Calculated properties

the calcium scandium zirconium oxide CaSc$_2$ZrO$_6$ (P2$_1$/c) was studied in PBE (remark: doubtful: it includes the strain energy of another functional's geometry), where its formation energy equals -3.22 eV/atom. WCrO6 (I4/mmm) (at 7.5 GPa) was studied in r2SCAN (remark: doubtful), where its density of states within about 0.4 eV of the Fermi level equals 0.309 states/eV per atom. Within LDA, bcc iron (initial structure: Fmmm) is found to have a density of states within about 0.2 eV of the Fermi level of 0.975 states/eV per atom, a mean Fermi velocity of 3.993 10⁵ m/s, a spin polarisation near the Fermi level of 44.52 % and a largest spin moment on one atom of 2.202 μB. In experiments on it, the ordered moment is 2.2 μB (for Fe, polarized neutron diffraction). BST50 (Amm2) (+0.5% axial strain in the [100] direction) was studied in rigid-ion Morse (force field) (remark: doubtful), where its volume equals 12.5 Å³/atom. Within PBEsol, CaBaO₄ (P2₁/c) is found to have a mean distance from the Ba site to its 6 nearest neighbours of 2.679 Å. Within PBE, TiVO4 (Cm) (+2% uniaxial strain along [010]) is found to have a lattice constant a of 12.05 Å, a lattice constant b of 3.828 Å, a lattice constant c of 6.502 Å, a density of 3.757 g/cm³, a mean distance to the nearest neighbour of 1.840 Å and a shortest distance from Ti to its first shell of neighbours of 1.773 Å. rock salt indium arsenide (Fm$\bar{3}$m) was studied in PBE+rVV10L, where its bulk modulus equals 66 GPa. Experiment gives it a bulk modulus of 40.6 GPa (rock-salt, high-pressure phase, extrapolated to zero pressure, EDXD). the magnesium zinc oxide Mg$_2$ZnO$_3$ (C2/m) was studied in PBEsol, where its volume equals 9.6 Å³/atom. GaAl3AsSb3 (Cm) (+2% biaxial strain in the (100) plane, other dimensions held) was studied in HSE06@PBE, where its theoretical band gap equals 0.77 eV. Zr3VC2N2 (R3m) was studied in PBEsol, where its formation energy equals -1.26 eV/atom. Within SevenNet-0 (machine-learned potential), Nd2Se3 (P-3m1) is found to have a shear modulus (Hill average) of 13.01 GPa, a Young's modulus (Hill average) of 35.85 GPa, an elastic constant C11 of 84.09 GPa, an elastic constant C12 of 58.33 GPa, an elastic constant C13 of 52.24 GPa and an elastic constant C33 of 44.26 GPa. arsenic pentaselenide (Fdd2) was studied in PBEsol, where its mean electron effective mass equals 0.54 m_e.